{"formula": "2H-tungsten disulfide", "case": "(C_S + Va_S) complex, 2H polytype, at the measured lattice, charge 0, atom: C with 3 W at 1.97 Å, part of the defect", "xc": "PBEsol ΔSCF on r2SCAN geometries", "remark": "such values missed their lab check", "C 1s BE shift referenced to the carbon-on-sulfur defect with charge -2 [eV]": 1.92}